Q: What does transition-state theory on HSE06-D3(BJ)//r2SCAN+rVV10 with a CCSD(T) cluster correction give for the reaction H* + H* → H2(g) (recombinative desorption) at the two atoms of one dimer (Si-H and Si-H) on H-covered Si(001)-2×1, with one C atom just under the site (2.36 nm² cell) (remark: r2SCAN+rVV10 missed its lab check on barriers)?
A: The log10[k(400 °C)/s⁻¹] is -7.5, the log10[k(600 °C)/s⁻¹] is -2.7, the log10[k(800 °C)/s⁻¹] is 0.3 and the log10[k(1000 °C)/s⁻¹] is 2.4.

Q: What does transition-state theory on ωB97M-V//r2SCAN+rVV10 give for the reaction SiCl2(g) + Cl* → SiCl3* (insertion in a surface bond) at a surface Si atom on Cl-terminated Si(001)-(2×1) under −3.0% biaxial strain (2.22 nm² supercell) (remark: not checked against measurements)?
A: The lg(k/s⁻¹), adsorbed state → TS, at 800 °C is 8.4.

Q: What does transition-state theory on r2SCAN+rVV10 give for the reaction H* + H* → H2(g) (recombinative desorption) at the two atoms of one dimer (Ge-H and Ge-H) on otherwise bare Si0.75Ge0.25(001)-2×1 surface, biaxially strained by −1.0% to match the in-plane lattice of Si (2.36 nm² supercell) (remark: this method missed its lab check on barriers; a higher saddle may lie on the way; one random arrangement of the alloy; other bonds change too; the surface rearranged as it relaxed)?
A: The log10[k(400 °C)/s⁻¹] is -0.8, the log10[k(600 °C)/s⁻¹] is 2.5, the log10[k(800 °C)/s⁻¹] is 4.6 and the log10[k(1000 °C)/s⁻¹] is 6.1.

Q: What does transition-state theory on r2SCAN+rVV10 give for the reaction H* + H* → H2(g) (recombinative desorption) with one atom from each of two neighbouring top atoms that aren't dimerised (GeH-H and GeH-H) on H-terminated Ge(001)-(2×1) under −3.0% biaxial strain (2.41 nm² supercell) (remark: this method missed its lab check on barriers; a lower path may exist)?
A: The log10[k(300 °C)/s⁻¹] is -2.9, the log10[k(400 °C)/s⁻¹] is -0.1 and the log10[k(500 °C)/s⁻¹] is 1.9.

Q: What does transition-state theory on HSE06-D3(BJ)//r2SCAN+rVV10 give for the etch step (*O)2SiF(OH) + HF(g) + H2O(g) → (*O)SiF2(OH) + *OH + H2O(g) (HF breaking the Si-O back bond, with H2O as the proton's relay) on amorphous SiO2 surface with an OH density of 4.1 nm⁻² (Si site, starting bonds (Å): F 1.59, O 1.59, O 1.61, O 1.63, cell 1.45 nm²) (remark: r2SCAN+rVV10 missed its lab check on barriers; one patch of a glass that a learned potential made; one site of one small amorphous model; the products lie above the transition state; the reference surface relaxed to a lower form; the surface is metastable, as it has a lower form)?
A: The log10(k/s⁻¹) from an intermediate at 25 °C is 7.0, the log10(k/s⁻¹) from an intermediate at 250 °C is 10.1 and the log10(k/s⁻¹) from an intermediate at 600 °C is 11.9.

Q: What does transition-state theory on r2SCAN+rVV10 give for the reaction CH3* + H* → CH4(g) (recombinative desorption) at an adatom and the nearest rest atom (Si-CH3 and Ge-H) on otherwise adsorbate-free Si(111)-2×2 with adatoms (1.54 nm² supercell) (remark: this method missed its lab check on barriers)?
A: The log10[k(400 °C)/s⁻¹] is -5.4, the log10[k(600 °C)/s⁻¹] is -0.5, the log10[k(800 °C)/s⁻¹] is 2.6 and the log10[k(1000 °C)/s⁻¹] is 4.7.

Task: estimate the transition-state theory on HSE06-D3(BJ)//r2SCAN+rVV10 with a ωB97M-V cluster correction result for the etch step (*N)2(*NH)Si(CH3) + HF(g) + H2O(g) → (*N)2(*NH)SiF + CH4(g) + H2O(g) (HF replacing CH3, with H2O as the proton's relay) on (0001) surface of β-Si3N4 terminated by NH2 (6.0 nm⁻²) and NH (6.0 nm⁻²) (cell area 1.50 nm²) (remark: r2SCAN+rVV10 missed its lab check on barriers).
Answer: log₁₀[k(25 °C)/s⁻¹] for reaction from the adsorbed complex -23.4, log₁₀[k(250 °C)/s⁻¹] for reaction from the adsorbed complex -8.1 and log₁₀[k(600 °C)/s⁻¹] for reaction from the adsorbed complex 0.1

Task: estimate the transition-state theory on HSE06-D3(BJ)//r2SCAN+rVV10 result for the reaction H* + H* → H2(g) (recombinative desorption) at neighbouring atoms of two dimers in one row (Si-H and Si-H) on hydrogen-covered silicon (001)-2×1 surface with a single phosphorus atom in the nearest like top-layer site without a bond to the reaction site (P left uncapped by H, simulation cell 2.36 nm² in area) (remark: r2SCAN+rVV10 missed its lab check on barriers).
Answer: log10[k(400 °C)/s⁻¹] -3.0, log10[k(600 °C)/s⁻¹] 0.9, log10[k(800 °C)/s⁻¹] 3.4 and log10[k(1000 °C)/s⁻¹] 5.1

Q: What does transition-state theory on HSE06-D3(BJ)//r2SCAN+rVV10 give for the reaction Mg(C5H5)2(g) + H* → MgC5H5* + C5H6(g) (exchange with a surface group; the molecule's C atom bonds to the surface group's H atom, and the rest of the molecule stays on the surface) at a surface N atom on hydrogen-terminated In0.25Ga0.75N(000-1) surface (θ_H = 0.75 ML, cell area 1.11 nm²) (remark: not checked against measurements; a higher saddle may lie on the way; a lower path may exist; one random arrangement of the alloy)?
A: The lg(k/s⁻¹), adsorbed state → TS, at 700 °C is 0.4, the lg(k/s⁻¹), adsorbed state → TS, at 900 °C is 2.6 and the lg(k/s⁻¹), adsorbed state → TS, at 1100 °C is 4.2.

Q: What does transition-state theory on rev-vdW-DF2//r2SCAN+rVV10 give for the reaction SiH3CH3(g) → SiH2CH3* + H* (dissociative adsorption) at the two atoms of one dimer (bare Si and bare Si) on clean Si(001)-2x1, one Sb in the nearest non-bonded like site of the top layer (2.36 nm² supercell) (remark: r2SCAN+rVV10 missed its lab check on barriers)?
A: The lg(k/s⁻¹), adsorbed state → TS, at 800 °C is 10.4 and the lg(k/s⁻¹), adsorbed state → TS, at 1000 °C is 10.7.

Task: estimate the transition-state theory on HSE06-D3(BJ)//r2SCAN+rVV10 result for the reaction H* + H* → H2(g) (recombinative desorption) at two neighbouring top atoms (Ga-H and Ga-H) on hydrogen-terminated Al0.25Ga0.75N(0001) surface (θ_H = 0.75 ML, cell area 1.04 nm²) (remark: r2SCAN+rVV10 missed its lab check on barriers; one random arrangement of the alloy).
Answer: log10[k(700 °C)/s⁻¹] 0.8, log10[k(900 °C)/s⁻¹] 3.2 and log10[k(1100 °C)/s⁻¹] 4.9

Task: estimate the transition-state theory on r2SCAN+rVV10 result for the reaction O-H* + GaEt3 → O-GaEt2* + C2H6 (first ligand exchange) on hydroxylated β-Ga2O3(010), with 5.8 terminal OH and 5.8 bridging OH per nm² (1.37 nm² cell) (remark: this method missed its lab check on barriers; a lower path may exist).
Answer: lg(k/s⁻¹), adsorbed state → TS, at 100 °C 3.5, lg(k/s⁻¹), adsorbed state → TS, at 200 °C 5.4, lg(k/s⁻¹), adsorbed state → TS, at 300 °C 6.6 and lg(k/s⁻¹), adsorbed state → TS, at 400 °C 7.5